DFT results

| compound | symmetry | system | theory | remark | result |
|---|---|---|---|---|---|
| Fe1 Ni3 | Pmmn, orthorhombic | - | r²SCAN | - | density 8.89 g/cc; ΔE vs. competing phases 37 meV/atom; cohesive energy 4.75 eV atom⁻¹; total DOS at the Fermi energy 0.71 per eV per atom |
| Bi2 Ni1 Y2 | R3m, rhombohedral | (011̄8) facet | RPBE | relaxed again to a volume 11% larger than its try's | RPBE ΔE_ads(*H) -0.39 eV |
| Ge1 S24 Sc24 Te11 | Pmmm, orthorhombic | - | HSEsol | - | volume 24.2 A^3/atom |
| Sc1 Se2 Si1 Te1 | P1̄, triclinic | - | r²SCAN+rVV10 | - | net spin moment 0.00 μ_B/atom |